Computed values

intermetallic TaBeGa [Imma] | r2SCAN | calculated density: 10.89 g cm⁻³ | signed distance to the hull of all other phases (positive above): 7 meV/atom | cohesive energy per atom: 5.21 eV/atom | total density of states (TDOS) at E$_F$: 0.05 per eV per atom
PbSb$_2$O$_6$ [P$\bar{3}$1m] | r2SCAN | calculated density: 6.85 g cm⁻³ | signed distance to the hull of all other phases (positive above): -82 meV/atom | cohesive energy per atom: 4.32 eV/atom
TiAl3-type Ga$_3$Nb(110) slab | r2SCAN | surface energy per unit area: 1.39 J/m²
CuSi$_{35}$C$_{36}$ [P3m1] | HSE06 | calculated band gap E$_g$: 0.92 eV
LiCs$_2$PSe$_4$ [Fddd] | r2SCAN | magnetic moment: 0.00 μB/atom
intermetallic ScZr$_3$Co$_2$(111) slab [Fd$\bar{3}$m] | r2SCAN (remark: on the Zr3Co side of (111), nearest to Co and Zr) | final-state energy for H$_2$ dissociation onto adjacent sites (r2SCAN): -1.76 eV
ZnGaAlO4 [Imma], (110) surface | r2SCAN | valence band maximum below the vacuum level: 6.25 eV
cristobalite-type BAsO$_4$, substitutional beryllium impurity at the boron site | r2SCAN, against HSE06's band edges | deepest defect level measured from the nearest band edge: 2.21 eV | acceptor transition level of the dopant relative to the valence-band maximum: 2.21 eV